## amorphous multicomponent oxide with In, Ga and Zn cations in a mole ratio of 1:3:6, O atom (bonded to 1 In and 3 Zn at 1.95 to 2.09 Å), defect-free, melt-quenched sample 6
HSE06 on r2SCAN geometries results
remark: such values missed their lab check; a learned potential made the glass
C_Q (e²qQ/h) of ¹⁷O: -3.02 MHz